Simulation summary

AuAgMg$_2$ in Fm-3m; GGA-PBE; density of states within about 0.2 eV of the Fermi energy 0.279 states/eV per atom; mean carrier speed at the Fermi energy 12.47 10⁵ m/s; directionally averaged bare plasma frequency 8.073 eV; orientationally averaged ρλ figure of merit 9.776 10⁻¹⁶ Ω m²
NbTa$_2$O$_6$ in P-3m1, biaxial ε$_∥$ = +2.4%, (0001) plane; WC; density of states within about 0.2 eV of the Fermi energy 0.486 states/eV per atom